First-principles data

Pt4 Sr4 Y1 [No. 12] by SG4 → density of states within about 0.4 eV of the Fermi level 0.452 states/eV per atom
In1 La2 [No. 62] by DFT-r2SCAN → density of states within about 0.4 eV of the Fermi level 1.043 states/eV per atom